First-principles data

rev-vdW-DF2//r2SCAN+rVV10 run on β-Si3N4(0001) surface terminated with 6.0 Si-H and 6.0 NH groups per nm², reaction N-H* + Hf(NMe2)4 → N-Hf(NMe2)3* + HNMe2 (Hf(NMe2)4 = tetrakis(dimethylamido)hafnium), 1.50 nm² cell (remark: not checked against measurements; the gaseous product is hardly bound there) finished: reaction energy before product desorption, relative to the separated reactants = 0.23 eV
r2SCAN+rVV10 run on bare TiN(100), reaction C2H2N3* + H2 → triazole + H* at a full inhibitor layer of 1,2,4-triazole (bound by triazole → C2H2N3* + ½ H2; 5.6 per nm²), 1.78 nm² cell (remark: this method missed its lab check on layers' densities and losses) finished: reaction energy before product desorption, relative to the separated reactants = 0.70 eV, ΔE_r for non-interacting reactants going to non-interacting products = 2.00 eV, by-product desorption energy = 1.30 eV
HSE06-D3(BJ)//r2SCAN+rVV10 run on hydroxylated hexagonal La2O3(0001), with 10.0 OH per nm², reaction [C6H6N]* + MoCl5 → Cl* + [C6H6N]MoCl4 at a full inhibitor layer of aniline (bound by aniline + OH* → C6H6N* + H2O; 3.3 per nm²), 1.20 nm² cell (remark: not checked against measurements; its electronic state is in doubt; other bonds change too; the slab has a lower form; the surface has many forms, and lower ones may exist) finished: reaction energy before product desorption, relative to the separated reactants = -3.13 eV
rev-vdW-DF2//r2SCAN+rVV10 run on amorphous WO3 with 4.1 OH per nm² (a model of tungsten's native oxide), carrying the product of O-H* + Ru(acac)2(CO)2 → O-Ru(acac)(CO)2* + Hacac, reaction Ru(acac)(CO)2* + H2 → RuH(CO)2* + Hacac, 1.46 nm² cell (remark: not checked against measurements; one patch of a glass that a learned potential made; the precursor's own reaction is doubtful) finished: reaction energy before product desorption, relative to the separated reactants = 0.16 eV, ΔE_r for non-interacting reactants going to non-interacting products = 0.60 eV, by-product desorption energy = 0.44 eV
RPBE//r2SCAN+rVV10 run on bare (010) surface plane of NiSi (Pnma indexing, shortest cell edge along b), reaction MoO2Cl2 → MoOCl2* + O*, 1.13 nm² cell (remark: not checked against measurements; other bonds change too; the slab has a lower form) finished: reaction energy before product desorption, relative to the separated reactants = -0.41 eV
optB88-vdW//r2SCAN+rVV10 run on 2×1-reconstructed Si(100) with both atoms of each dimer terminated by one Cl apiece, reaction RuO4 → RuO3* + O* (opening one of the surface's Si-Si bonds, with one of its O inserted into a bond of the surface), 1.18 nm² cell (remark: not checked against measurements; a structure isn't fully relaxed; the product isn't quite the equation's) finished: reaction energy before product desorption, relative to the separated reactants = -3.74 eV
rev-vdW-DF2//r2SCAN+rVV10 run on W(110) (clean surface), reaction MoO2Cl2 → MoOCl2* + O* at a full inhibitor layer of butanethiol (bound by BuSH → C4H9S* + ½ H2; 6.1 per nm²), 1.48 nm² cell (remark: not checked against measurements; the inhibitors move aside, over an unknown barrier) finished: reaction energy before product desorption, relative to the separated reactants = -2.66 eV
HSE06-D3(BJ)//r2SCAN+rVV10 run on amorphous MoO3 with 4.1 OH/nm² (model of the native oxide on Mo), reaction O-H* + MoCl5 → O-MoCl4* + HCl at a full inhibitor layer of (dimethylamino)trimethylsilane (bound by SiMe3(NMe2) + H* → SiC3H9* + C2H7N; 2.7 per nm²), less one molecule per cell,, 1.46 nm² cell (remark: not checked against measurements; one patch of a glass that a learned potential made) finished: ΔE_r for non-interacting reactants going to non-interacting products = -0.01 eV
ωB97M-V//r2SCAN+rVV10 run on methylated amorphous SiO2 (a model of SiOCH), with 2.8 Si-CH3 and 1.4 OH per nm², reaction Si(NCO)4 → SiC4N4O4(CH3)* (in which the surface's Si-C bond parts, with what it took from the surface in brackets), 1.45 nm² cell (remark: not checked against measurements; one patch of a glass that a learned potential made; the slab may have a lower form) finished: reaction energy before product desorption, relative to the separated reactants = -1.35 eV
r2SCAN+rVV10 run on Mo(110) (clean surface), reaction InCp → In* + C5H5* (InCp = (cyclopentadienyl)indium) at a full inhibitor layer of (dimethylamino)trimethylsilane (bound by SiMe3(NMe2) → SiC5H14N* + ½ H2; 2.0 per nm²), 1.54 nm² cell (remark: not checked against measurements; the inhibitors move aside, over an unknown barrier) finished: reaction energy before product desorption, relative to the separated reactants = -2.05 eV
r2SCAN+rVV10 run on hydroxylated monoclinic HfO2(-111), with 2.3 terminal OH and 2.3 bridging OH per nm², reaction Ru(tmm)(CO)3 → Ru(tmm)(CO)2* + CO (Ru(tmm)(CO)3 = tricarbonyl(trimethylenemethane)ruthenium), 1.31 nm² cell (remark: not checked against measurements) finished: reaction energy before product desorption, relative to the separated reactants = 0.20 eV, ΔE_r for non-interacting reactants going to non-interacting products = 0.45 eV, by-product desorption energy = 0.25 eV
optB88-vdW//r2SCAN+rVV10 run on bare cubic TaN(100), distorted, reaction Hf(NO3)4 → HfN2O7* + NO2* + NO3* (in which further bonds part too), 1.54 nm² cell (remark: not checked against measurements; a structure isn't fully relaxed; its electronic state is in doubt; other bonds change too; the ideal slab's distortion is peculiar to this cell) finished: reaction energy before product desorption, relative to the separated reactants = -13.57 eV